According to PBEsol on HSE06 geometries, Y on Hf's site next to interstitial Li in monoclinic HfO2 (P21/c) (charge -1, spin 1/2, about C1 symmetry, nucleus: Hf with 7 O at 2.05 to 2.26 Å, 5.62 Å from the atom with the most spin) (remark: hardly checked against measurements for such a metal; this charge is never the stable one; the orbital term is left out, and may be large; the isotropic part lacks core polarization) has an A_iso(¹⁷⁷Hf) of 17.5 MHz and a ¹⁷⁷Hf anisotropic hyperfine parameter b (A∥ = a + 2b) of -0.55 MHz.

At the PBEsol on HSE06 geometries level, a V_Si-Ti_Hf pair in hafnon (HfO4Si) (charge -1, spin 1/2, about C2v symmetry, nucleus: Hf with 8 O at 2.10 to 2.26 Å, 4.78 Å from the atom with the most spin, mean of 2 alike) (remark: the isotropic part lacks core polarization) shows an A_iso(¹⁷⁷Hf) of -0.65 MHz and a ¹⁷⁷Hf anisotropic hyperfine parameter b (A∥ = a + 2b) of -0.02 MHz.

At the PBEsol on HSE06 geometries level, Sc on Hf's site next to a vacancy of O in HfZrO4 (Pc) (polar orthorhombic phase, Hf and Zr in alternate (001) planes, charge 0, spin 1/2, on the O site with 2 Hf and 1 Zr at a mean 2.11 Å, about C1 symmetry, nucleus: Hf with 6 O at 2.02 to 2.22 Å, 3.61 Å from the atom with the most spin) (remark: the isotropic part lacks core polarization) shows an A_iso(¹⁷⁷Hf) of 62.5 MHz and a ¹⁷⁷Hf anisotropic hyperfine parameter b (A∥ = a + 2b) of 8.13 MHz.